Crystal  Symmetry  Case  Functional  Remark  Result
Fm-3m ScSb(100)/P63mc InN(11-20)  -  -  r2SCAN+rVV10  this method failed a lab check: work of separation  work of separation 2.42 J/m²
P-62m Pd2Si(0001) on P42/mnm GeO2(110)  -  -  r2SCAN+rVV10 with HSE06 band edges  this method failed a lab check: a barrier's change between two metals on one substrate  electron barrier 0.121 eV; hole barrier 3.63 eV
ZrNb3V8B8C4  Cmmm  -  r2SCAN meta-GGA  -  formation energy -0.80 eV/atom
C49-TiSi2/InGaAs2(110)  -  -  r2SCAN with HSE06 band edges  this method failed a lab check: a barrier's change between two contacts on one III–V crystal; this method failed a lab check: a barrier's change between two nitrides or other such compounds on Si or Ge  electron barrier 0.160 eV; hole barrier 0.359 eV
P63/mmc Co(10-11)/P42/mnm MgF2(100)  -  -  r2SCAN+rVV10  this method failed a lab check: work of separation  work of separation 0.506 J/m²
Fm-3m KCl(100)/Pm-3m BaZrO3(100) heterojunction  -  -  r2SCAN+rVV10 with HSE06 band edges  -  valence offset (film less substrate) -0.649 eV; conduction offset (film less substrate) 1.27 eV
P43212 ZnP2(001)/F-43m ZnSe(100) heterojunction  -  -  r2SCAN+rVV10 with HSE06 band edges  -  valence offset (film less substrate) 0.124 eV; conduction offset (film less substrate) -0.0929 eV
Zr3P  Pnma, No. 62  (122) surface  r2SCAN meta-GGA  -  work function 3.50 eV
InxGa1−xSb (x = 0.125)–AlAs1−xSbx (x = 0.875) heterointerface on a (001) GaSb substrate  -  -  HSE06 with spin–orbit coupling  -  electron barrier from the first layer into the second 0.506 eV; hole barrier from the first layer into the second 0.550 eV; calculated first layer's gap 0.453 eV; calculated second layer's gap 1.51 eV
β-In0.25Ga1.75O3/β-Ga2O3 on β-Ga2O3(−201)  -  -  a dielectric-dependent hybrid with spin–orbit coupling  this method failed a lab check: barrier for holes  hole barrier from the first layer into the second 0.145 eV
monolayer MoSe2 stacked on monolayer MoxW1−xS2 (x = 0.25)  -  -  HSE06 with r2SCAN's spin-orbit shift  -  calculated lower sheet's gap 2.05 eV; calculated upper sheet's gap 1.79 eV
Fm-3m NaCl(110)/Fd-3m ZnAl2O4(110), coincidence cell 2  -  -  r2SCAN+rVV10  -  work of separation 0.697 J/m²; shortest distance across 2.18 Å; interface dipole -1.47 eV